Computed values

We ran DFT (PBEsol) on Hf2TiSiO8 in I-4m2 and found that its hole effective mass (harmonic mean over directions) is 5.385 mₑ.

We ran DFT (PBEsol) on Cd₃SeTe₂ in No. 44 (+1.5% biaxial strain parallel to (010)) and found that its hole effective mass (harmonic mean over directions) is 0.136 mₑ, its strain energy is 2.982 meV/atom and its mean in-plane normal stress in the tension-positive convention is 1.068 GPa.

When AlGaO₃ in No. 8 (+4.5% strain along [100], no Poisson relaxation) is calculated with DFT (PBE) (remark: doubtful), the hole effective mass (harmonic mean over directions) is 5.016 mₑ.

We ran DFT (PBE) on Cu2InAlO4 in P2/m (-2.4% biaxial strain in the (001) plane) and found that its hole effective mass (harmonic mean over directions) is 1.099 mₑ, its strain energy is 11.69 meV/atom and its mean in-plane normal stress in the tension-positive convention is -6.388 GPa.